La2BiTe (Cmme, orthorhombic), (001)-plane biaxial strain: -0.75%; BEEF-vdW; density of states within about 0.4 eV of the Fermi level 0.698 states/eV per atom
Fe2ZnAl (I4/mmm, tetragonal), NSP calculation; HSE12; density of states within about 0.4 eV of the Fermi level 0.405 states/eV per atom
LiAgCu4Ga2S8 (Amm2, orthorhombic), (010)-plane biaxial strain: -1%; DFT (r2SCAN); density of states within about 0.4 eV of the Fermi level 0.635 states/eV per atom; energy relative to the unstrained cell 1.179 meV/atom; mean in-plane stress, positive in tension -1.004 GPa
barium chromate(V) (Ba3Cr2O8) (R-3m, rhombohedral), (10-10)-plane biaxial strain: +0.75%; r2SCAN+SOC (remark: doubtful: the cell's symmetry or starting geometry may have kept it from a lower structure); density of states within about 0.4 eV of the Fermi level 0.398 states/eV per atom; largest spin moment on one atom 0.973 μB
Sn3Nb2SSe9 (P3m1); DFT (LDA); density of states within about 0.4 eV of the Fermi level 0.315 states/eV per atom
Sn5Ge10Pb (P3m1, trigonal), (0001)-plane biaxial strain: -1%; DFT (PBEsol); density of states within about 0.4 eV of the Fermi level 0.147 states/eV per atom; mean in-plane stress, positive in tension -1.226 GPa
CrPd8 (I4/mmm, tetragonal), AFM stacking of FM (001) layers; DFT (PBEsol); density of states within about 0.4 eV of the Fermi level 1.337 states/eV per atom; largest spin moment on one atom 2.557 μB
TiNb2WCo2 (I4mm, tetragonal), (001)-plane biaxial strain: +1.5%; hybrid DFT (HSE06); density of states within about 0.4 eV of the Fermi level 0.710 states/eV per atom; energy relative to the unstrained cell 9.506 meV/atom; mean in-plane stress, positive in tension 6.788 GPa
Ni2CoCuIn8 (P422, tetragonal); r2SCAN+rVV10; density of states within about 0.4 eV of the Fermi level 0.538 states/eV per atom
TaMo3Se3Te5 (P3m1); DFT (r2SCAN); density of states within about 0.4 eV of the Fermi level 0.268 states/eV per atom
MnFe14Si (Cmmm), +1.5% uniaxial strain along [100]; SOGGA; density of states within about 0.4 eV of the Fermi level 1.013 states/eV per atom; spin polarisation near the Fermi level 27.13 %; largest spin moment on one atom 2.271 μB
Sr3LaTa2Fe2O12 (P1), spins alternating (001) planes; DFT (PBEsol); density of states within about 0.4 eV of the Fermi level 0.364 states/eV per atom; largest spin moment on one atom 3.683 μB; energy relative to the ferromagnetic start 45.39 meV per Fe atom
Cd8S3Se4Te (P4/mmm, tetragonal); DFT (LDA); density of states within about 0.4 eV of the Fermi level 0.228 states/eV per atom
tin antimonide (SnSb) (Pmna, orthorhombic); DFT (PBEsol); density of states within about 0.4 eV of the Fermi level 0.483 states/eV per atom
HfCoSi (Pnma, orthorhombic); MS-B86bl; density of states within about 0.4 eV of the Fermi level 0.648 states/eV per atom
Pd2AgCu3 (I4/mmm, tetragonal), I4/mmm configuration, 67% heteroatomic pairs; DFT (r2SCAN); density of states within about 0.4 eV of the Fermi level 0.262 states/eV per atom; energy relative to the P4/mmm order -7.664 meV/atom
Pd6NiAu (P4/mmm, tetragonal), ferromagnetic configuration; DFT (r2SCAN); density of states within about 0.4 eV of the Fermi level 1.104 states/eV per atom; spin polarisation near the Fermi level -41.29 %; largest spin moment on one atom 1.076 μB
Y3Sc2SiTe5 (C2/m, monoclinic); DFT (LDA); density of states within about 0.4 eV of the Fermi level 0.314 states/eV per atom
Fe4Pt6CoNi (P4/mmm); DFT (r2SCAN); density of states within about 0.4 eV of the Fermi level 0.733 states/eV per atom; spin polarisation near the Fermi level -59.03 %; largest spin moment on one atom 3.279 μB
Pt7Ni5 (Pmm2, orthorhombic); DFT (r2SCAN); density of states within about 0.4 eV of the Fermi level 0.816 states/eV per atom; spin polarisation near the Fermi level -38.67 %; largest spin moment on one atom 1.079 μB
HfZrV4Mo2C6 (Pm, monoclinic); DFT (r2SCAN); density of states within about 0.4 eV of the Fermi level 0.523 states/eV per atom
VCrP (P-31m, trigonal); DFT (r2SCAN); density of states within about 0.4 eV of the Fermi level 0.533 states/eV per atom
Ag2CuIn9 (C2/m, monoclinic); DFT (PBEsol); density of states within about 0.4 eV of the Fermi level 0.379 states/eV per atom
RhCo2Ni9 (P4/mmm, tetragonal); DFT (r2SCAN); density of states within about 0.4 eV of the Fermi level 1.090 states/eV per atom; spin polarisation near the Fermi level -71.33 %; largest spin moment on one atom 2.003 μB
Sc2Cu11AuIn2 (I4/mmm, tetragonal); DFT (PBEsol); density of states within about 0.4 eV of the Fermi level 0.415 states/eV per atom
TaW3Se7Te (P3m1, trigonal); r2SCAN+D3(BJ); density of states within about 0.4 eV of the Fermi level 0.242 states/eV per atom
HfScRu (Pmmm), +0.75% uniaxial strain along [010]; DFT (r2SCAN); density of states within about 0.4 eV of the Fermi level 0.757 states/eV per atom; energy relative to the unstrained cell 0.423 meV/atom; uniaxial stress, positive in tension 1.061 GPa
Zr3Bi2Ga (Cmcm); DFT (r2SCAN); density of states within about 0.4 eV of the Fermi level 0.757 states/eV per atom; shear modulus (Hill average) 43.04 GPa; Young's modulus (Hill average) 111.8 GPa; Poisson's ratio (Hill average) 0.299; longitudinal speed of sound in a polycrystal 4.128 km/s; transverse speed of sound in a polycrystal 2.211 km/s
IrCo6Ni5 (Cmmm, orthorhombic), +4.5% uniaxial deformation along [001]; HISS (remark: doubtful: the run may have ended in a false, metastable or unconverged electronic or spin state); density of states within about 0.4 eV of the Fermi level 0.330 states/eV per atom; spin polarisation near the Fermi level -36.06 %; largest spin moment on one atom 2.274 μB
C12H16Cl2AuN4O2 (P-1, triclinic), (001)-plane biaxial strain: -1.6%; DFT (r2SCAN) (remark: doubtful: the average over energy may be far from the value at the Fermi level itself, and can even change the other way); density of states within about 0.4 eV of the Fermi level 0.073 states/eV per atom
ullmannite-type PdSbSe; DFT (PBEsol); density of states within about 0.4 eV of the Fermi level 0.407 states/eV per atom
Cd2GeSiAs4 (P1, triclinic), at the lattice parameters of Hg2GeSiAs4; BEEF-vdW; density of states within about 0.4 eV of the Fermi level 0.213 states/eV per atom